* tricalcium divanadate (C2/c), element: H: hybrid DFT (HSE06) avg. E_bind per interstitial H atom -0.15 eV, volumetric swelling on hydrogen uptake 4.6 %, calculated energy gap Eg of the hydrogen-filled host 3.15 eV